Computed values

r²SCAN+rVV10 run on trigonal NeRuAs2 (P-3m1, trigonal), ISPIN = 1 finished: crystal density = 5.92 g/cm^3, atomization energy per atom = 3.15 eV atom⁻¹, electronic DOS g(EF) = 0.573 per eV per atom
r²SCAN run on monoclinic BaCuN (C2/c, monoclinic), ISPIN = 1 finished: crystal density = 5.76 g/cm^3, atomization energy per atom = 4.06 eV atom⁻¹, electronic DOS g(EF) = 0.024 per eV per atom
r²SCAN run on orthorhombic Sr3La2Sb4 (P2_12_12_1, orthorhombic) finished: crystal density = 5.35 g/cm^3, decomposition energy (negative if stable) = 34 meV atom⁻¹, atomization energy per atom = 3.97 eV atom⁻¹
r²SCAN run on monoclinic TbTiTaN4 (P2_1/c, monoclinic) finished: crystal density = 9.12 g/cm^3, decomposition energy (negative if stable) = 9 meV atom⁻¹
r²SCAN run on orthorhombic Ir3O5 (Pmma, orthorhombic) finished: crystal density = 12.20 g/cm^3, decomposition energy (negative if stable) = 80 meV atom⁻¹, atomization energy per atom = 5.26 eV atom⁻¹, electronic DOS g(EF) = 0.55 per eV per atom
r²SCAN run on Zr5BN4 (I4/m) finished: crystal density = 6.93 g/cm^3, decomposition energy (negative if stable) = 20 meV atom⁻¹, atomization energy per atom = 7.10 eV atom⁻¹, electronic DOS g(EF) = 0.26 per eV per atom
r²SCAN run on Cr5C2Se (R-3m) finished: crystal density = 6.04 g/cm^3, decomposition energy (negative if stable) = 224 meV atom⁻¹, atomization energy per atom = 4.36 eV atom⁻¹, electronic DOS g(EF) = 0.49 per eV per atom
r²SCAN+rVV10 run on tetragonal HgZn3Se4 (I-42m, tetragonal) finished: crystal density = 6.19 g/cm^3, decomposition energy (negative if stable) = 13 meV atom⁻¹, atomization energy per atom = 2.75 eV atom⁻¹